Computed values

(2×1)-reconstructed Si(100) carrying one H on every dimer atom, etch step H2O2(g) → H2O (near the surface, with no covalent bond to it) + O (on the site's own Si and its neighbour Si), with the surface's Si-Si (the named bond) parted (the first reaction of H2O2 near the Si-Si dimer bond of (*Si)2(*SiH)Si(OH)), 1.18 nm² slab cell by r²SCAN+rVV10 (remark: this method missed its lab check on barriers; another bond may react more easily) -> intrinsic activation energy (relative to the adsorbed reactant) 0.61 eV, transition-state energy vs. reactants at infinite separation 0.19 eV, reverse reaction barrier 5.99 eV
amorphous SiO2 with 4.1 OH per nm², reaction O-H* + (O)2Zr(C5H5)(NMe2)* → (O)3Zr(C5H5)* + HNMe2 (later ligand exchange; following O-H* + ZrCp(NMe2)3 → O-Zr(C5H5)(NMe2)2* + HNMe2 and then O-H* + O-Zr(C5H5)(NMe2)2* → (O)2Zr(C5H5)(NMe2)* + HNMe2; the grafted Zr is bonded to two O of the surface), 1.45 nm² cell by HSE06-D3(BJ)//r²SCAN+rVV10 (remark: r2SCAN+rVV10 missed its lab check on barriers; may be largely strain; one patch of a glass that a learned potential made) -> E_a 0.26 eV, reverse activation barrier measured from the adsorbed final state 0.48 eV, overall energy barrier including desorption (largest rise from any state to a later one) 0.55 eV